First-principles data

We ran DFT (PBEsol) on IrCo [R-3m] (-1% biaxial strain in the (0001) plane) and found that its lattice parameter a is 2.609 angstrom, its lattice constant c is 12.48 angstrom, its ρ_calc is 17.02 g/cm³, its mean nearest-neighbour (NN) spacing is 2.568 angstrom, its min. Ir–1NN distance is 2.568 angstrom and its d_max from Ir to its first coordination shell is 2.609 angstrom.